Simulation summary

With PBEsol, we obtain for Sr$_4$PbS$_5$ in I4/m a softest optical mode frequency at q = 0 (negative if unstable) of 51.52 cm-1, an average electronic part of the relative permittivity of 6.177, a static refractive index n(0) averaged over directions of 2.485 and a signed birefringence (n$_ε$ − n$_ω$) of 0.260.

Calculations on Ti$_2$NbCo$_3$ in Imma with PET-OMat-S (machine-learned potential) yield a softest optical mode frequency at q = 0 (negative if unstable) of -63.09 cm-1.

Calculations on ScZrGa$_4$ in Imm2 with PBEsol yield a softest optical mode frequency at q = 0 (negative if unstable) of 99.95 cm-1.

Calculations on WRh$_2$Co in Ama2 with PET-OMat-S (machine-learned potential) yield a softest optical mode frequency at q = 0 (negative if unstable) of 97.29 cm-1.

With PBEsol, we obtain for CaCuIn in P$\bar{6}$2m a softest optical mode frequency at q = 0 (negative if unstable) of 81.70 cm-1.

With PET-OMat-S (machine-learned potential), we obtain for Sc$_5$Al$_3$ in I4/mmm a softest optical mode frequency at q = 0 (negative if unstable) of 143.6 cm-1.

Calculations on CaPb$_2$Te$_3$ in Immm with SevenNet-0 (machine-learned potential) yield a softest optical mode frequency at q = 0 (negative if unstable) of 37.52 cm-1.

With PBEsol, we obtain for HfCrRuAl in F$\bar{4}$3m a softest optical mode frequency at q = 0 (negative if unstable) of 194.4 cm-1.

Calculations on ordered MgSe$_{0.5}$Te$_{0.5}$ in P4/mmm with PBEsol yield a softest optical mode frequency at q = 0 (negative if unstable) of 38.97 cm-1.

With PBEsol, we obtain for GaAlNAs in Pmn21 a softest optical mode frequency at q = 0 (negative if unstable) of 70.66 cm-1.

With PET-MAD-S 1.6 (machine-learned potential), we obtain for SrCu$_3$ in P6$_3$/mmc a softest optical mode frequency at q = 0 (negative if unstable) of 40.51 cm-1.

With rVV10, we obtain for HfZrSSe3 in Cm a softest optical mode frequency at q = 0 (negative if unstable) of 55.17 cm-1.

Calculations on Mg2Al2S3Te2 in P-3m1 with PET-MAD-S 1.6+D3(BJ) (machine-learned potential) yield a softest optical mode frequency at q = 0 (negative if unstable) of 32.04 cm-1.

With PBEsol, we obtain for K$_3$F$_2$Br in Immm a softest optical mode frequency at q = 0 (negative if unstable) of 48.81 cm-1.

Calculations on SrPt$_2$In$_2$ in C2/m with MACE-MPA-0 (machine-learned potential) yield a softest optical mode frequency at q = 0 (negative if unstable) of 58.08 cm-1.

Calculations on Au$_2$In$_6$Sn in P$\bar{3}$m1 with PBEsol yield a softest optical mode frequency at q = 0 (negative if unstable) of 27.57 cm-1.